Computed values

compound  symmetry  system  method  remark  result  lab value
Ba2CaAu  R3m  neutral Ba interstitial, 28-atom cell  HSE06 hybrid DFT  doubtful: the cell, or its vacuum, may be too small for this result  DOS near E_F (about ±0.4 eV) 0.947 states/eV per atom  -
Hf6Zr2Mn  P-62m  -  DFT-LDA  -  DOS near E_F (about ±0.4 eV) 1.175 states/eV per atom  -
CsSnF2Br  Cm  neutral interstitial Li, 35-atom cell, from the pure elements  GGA-PBEsol  -  E_form -0.59 eV  -
PdPS  Pbcn  2D sheet, 1 layer  r2SCAN+D3(BJ)  -  calculated E_g 1.43 eV  bulk PdPS (Pbcn): optical gap = 1.38 eV (single crystal, 298 K, optical transmission)